With G₀W₀@r2SCAN, before the exciton, we obtain for LuYCl6 (R3) a computed QP gap Eg (G₀W₀, no e–h interaction) of 7.88 eV.
With G₀W₀@r2SCAN, before the exciton, we obtain for Cs2GeCl6 (Fm-3m) a computed QP gap Eg (G₀W₀, no e–h interaction) of 5.02 eV.
Calculations on calcite-type gallium borate (R3̄c) with G₀W₀@r2SCAN, before the exciton yield a computed QP gap Eg (G₀W₀, no e–h interaction) of 7.27 eV.
With G₀W₀@r2SCAN, before the exciton, we obtain for CaTi2N2Cl4 (C2/m) a computed QP gap Eg (G₀W₀, no e–h interaction) of 3.68 eV.
With G₀W₀@r2SCAN, before the exciton, we obtain for dicesium disulfide (Immm) a computed QP gap Eg (G₀W₀, no e–h interaction) of 3.92 eV.
With G₀W₀@r2SCAN, before the exciton, we obtain for lithium metaphosphate (C2/c) a computed QP gap Eg (G₀W₀, no e–h interaction) of 9.99 eV.
With G₀W₀@r2SCAN, before the exciton, we obtain for Ba₄Se₃Cl₂ (R3̄m) a computed QP gap Eg (G₀W₀, no e–h interaction) of 4.16 eV.
Calculations on malayaite (CaSnSiO₅) with G₀W₀@r2SCAN, before the exciton yield a computed QP gap Eg (G₀W₀, no e–h interaction) of 6.34 eV.